compound, symmetry, system, method, remark, result, measured
C14 ZrMn2, -, -, DFT-PBEsol, -, density of states within about 0.4 eV of the Fermi level 1.292 states/eV per atom; spin polarisation near the Fermi level 12.20 %; largest spin moment on one atom 0.860 μB, -
Cr2As, P4/nmm, (001) in-plane biaxial strain of -1%, DFT-PBEsol, doubtful, density of states within about 0.4 eV of the Fermi level 0.831 states/eV per atom; largest spin moment on one atom 1.513 μB, "unstrained Cr2As (Cu2Sb type, P4/nmm): ordered moment = 1.34 μB (for Cr, M(II) site)"
NbWMo2S8, P3m1, +1.5% axial strain in the [1-100] direction, GFN1-xTB (tight binding), -, "density of states within about 0.4 eV of the Fermi level 0.238 states/eV per atom; energy relative to the unstrained cell 1.723 meV/atom; uniaxial stress, positive in tension 2.052 GPa", -
Ge2SbGaTe5, P3m1, P3m1 order with 30% unlike pairs, DFT (LDA), -, density of states within about 0.4 eV of the Fermi level 0.386 states/eV per atom, -
TaW2Mo2C5, P3m1, strained +1.5% in shear between [0001] and [1-100], DFT-r2SCAN, -, density of states within about 0.4 eV of the Fermi level 0.277 states/eV per atom; energy relative to the unstrained cell 1.793 meV/atom; shear stress 3.606 GPa, -
ordered Zr0.25Ti1.75N, Amm2, -, DFT-PBEsol, -, density of states within about 0.4 eV of the Fermi level 0.537 states/eV per atom, -
Ti2NbCo4Al5, Pm, -2.25% biaxial strain in the (100) plane, rVV10, -, density of states within about 0.4 eV of the Fermi level 0.769 states/eV per atom, -
WRu, R-3m, -, DFT-r2SCAN, -, density of states within about 0.4 eV of the Fermi level 0.879 states/eV per atom, -
ordered NiS0.5Se0.5, P-4m2, -, DFT (LDA), -, density of states within about 0.4 eV of the Fermi level 1.032 states/eV per atom, -
Fe, I4/mmm, -, AM05, -, density of states within about 0.4 eV of the Fermi level 1.390 states/eV per atom; largest spin moment on one atom 1.165 μB, "Fe (γ (fcc)): ordered moment = 0.7 μB (for Fe, precipitates in fcc copper, 1.5-4.6 K, neutron diffraction)"
Ba2MnHgS4, P4/mmm, non-spin-polarized, r2SCAN+rVV10, -, density of states within about 0.4 eV of the Fermi level 0.718 states/eV per atom, -
ordered Zr0.5Ti0.5N, Cmmm, (010) in-plane biaxial strain of -0.5%, DFT (LDA), -, density of states within about 0.4 eV of the Fermi level 0.385 states/eV per atom, -
AuAg8In2Sb, Amm2, -, DFT-PBEsol, -, density of states within about 0.4 eV of the Fermi level 0.314 states/eV per atom, -
ordered NbAs0.5P0.5, Cm, -1.5% axial strain in the [100] direction, DFT-PBEsol, -, "density of states within about 0.4 eV of the Fermi level 0.269 states/eV per atom; energy relative to the unstrained cell 2.385 meV/atom; uniaxial stress, positive in tension -3.040 GPa", -
NiAuAg6In4, Cm, (010) in-plane biaxial strain of +2%, DFT-r2SCAN, -, "density of states within about 0.4 eV of the Fermi level 0.346 states/eV per atom; energy relative to the unstrained cell 4.797 meV/atom; mean in-plane stress, positive in tension 2.055 GPa", -
Si6Ge5Sn, P3m1, +1% axial strain in the [0001] direction, DFT-PBEsol, -, "density of states within about 0.4 eV of the Fermi level 0.085 states/eV per atom; energy relative to the unstrained cell 1.007 meV/atom; uniaxial stress, positive in tension 1.422 GPa", -
Nb2WO6, P42/mnm, -, LAK, -, density of states within about 0.4 eV of the Fermi level 0.466 states/eV per atom, -
ordered Pd2Ge0.5Si0.5, P-6, -, WC, -, density of states within about 0.4 eV of the Fermi level 0.209 states/eV per atom, -
NiGa2Te4, P-42m, -, DFT-PBE, -, density of states within about 0.4 eV of the Fermi level 0.705 states/eV per atom, -
RuCo2NiSi8, C2/m, (100) in-plane biaxial strain of -1%, DFT-r2SCAN, -, "density of states within about 0.4 eV of the Fermi level 0.328 states/eV per atom; energy relative to the unstrained cell 2.475 meV/atom; mean in-plane stress, positive in tension -3.107 GPa", -
Nb5As6, P63/mcm, -, LAK, -, density of states within about 0.4 eV of the Fermi level 0.529 states/eV per atom, -
Cd2SSe, P4/mmm, -, DFT (LDA), -, density of states within about 0.4 eV of the Fermi level 0.283 states/eV per atom; shear modulus (Hill average) 37.21 GPa; Young's modulus (Hill average) 96.84 GPa; Poisson's ratio (Hill average) 0.301, -
Ti2W2AlC3, P3m1, (0001) in-plane biaxial strain of +1.5%, DFT-r2SCAN, -, "density of states within about 0.4 eV of the Fermi level 0.285 states/eV per atom; energy relative to the unstrained cell 8.011 meV/atom; mean in-plane stress, positive in tension 7.067 GPa", -
TeSe3, P4/mmm, -, DFT (LDA), -, density of states within about 0.4 eV of the Fermi level 0.577 states/eV per atom, -
Ti2NbMoS8, C2/m, "under biaxial strain of +1% in the (100) plane, other dimensions fixed", DFT-PBEsol, -, "density of states within about 0.4 eV of the Fermi level 0.483 states/eV per atom; energy relative to the unstrained cell 1.147 meV/atom; mean in-plane stress, positive in tension 1.334 GPa", -
Fe5Co6Pt, Pmmm, -, DFT (LDA), -, density of states within about 0.4 eV of the Fermi level 1.052 states/eV per atom; spin polarisation near the Fermi level -36.74 %; largest spin moment on one atom 2.588 μB, -
MnB4, Pnnm, non-spin-polarized, DFT-PBEsol, -, density of states within about 0.4 eV of the Fermi level 0.342 states/eV per atom, -
W2MoReS8, P-6m2, strained +3% in shear between [1-100] and [11-20], r2SCAN+D3(BJ), -, density of states within about 0.4 eV of the Fermi level 0.287 states/eV per atom; energy relative to the unstrained cell 3.292 meV/atom; shear stress 1.970 GPa, -
PbSi3C3Sn, P3m1, +3% uniaxial strain along [11-20], DFT (LDA), "doubtful: the cells may differ in a second way, such as a distortion that only some of them made, so their differences needn't come from the stated change", density of states within about 0.4 eV of the Fermi level 0.208 states/eV per atom, -
Mn2CoNi, Pmmm, (100) in-plane biaxial strain of +2.25%, DFT-r2SCAN, -, density of states within about 0.4 eV of the Fermi level 0.794 states/eV per atom; spin polarisation near the Fermi level -46.22 %; largest spin moment on one atom 3.548 μB, -
HfMo2IrO8, C2/m, -, RPBE, -, density of states within about 0.4 eV of the Fermi level 0.324 states/eV per atom; spin polarisation near the Fermi level 72.99 %; largest spin moment on one atom 1.351 μB, -
Ti3Nb2Cr3N8, Pm, -, DFT-PBE, -, density of states within about 0.4 eV of the Fermi level 0.424 states/eV per atom; spin polarisation near the Fermi level -1.93 %; largest spin moment on one atom 2.213 μB, -